First-principles data

[r2SCAN] Au2GeMoO6 in P4/nmm: V/N = 15 Å^3/atom
[r2SCAN] GaLaCa2S5 in P4/mmm: V/N = 23 Å^3/atom
[r2SCAN+U] AlNi2O4 in Fd-3m: V/N = 10 Å^3/atom
[r2SCAN+U] Ti3SrO4 in C2/m: V/N = 13 Å^3/atom
[r2SCAN+U] CrNi2GeO6 in P1: V/N = 10 Å^3/atom
[r2SCAN+rVV10] VOSe in P2_1/m: V/N = 17 Å^3/atom
[r2SCAN] Nb8CoN9 in P-6m2: V/N = 11 Å^3/atom
[r2SCAN+rVV10] InAsSe3 in Pnma: V/N = 26 Å^3/atom
[r2SCAN] Pd5Ni3 in P4/mmm: V/N = 13 Å^3/atom
[r2SCAN+U] VSr3O5 in C2/m: V/N = 14 Å^3/atom
[r2SCAN] MnReGe2 in R3: V/N = 15 Å^3/atom
[r2SCAN] Ba5CAs2 in I-42d: V/N = 40 Å^3/atom
[r2SCAN] IrOsRuRe in Amm2: V/N = 14 Å^3/atom
[HSE06] Ti2BeO5 in Cmcm: V/N = 10 Å^3/atom
[HSE06] Lu2CdN8O24 in I-4: V/N = 19 Å^3/atom
[r2SCAN] ZrCuLaN2 in P2_1/m, no spin: V/N = 14 Å^3/atom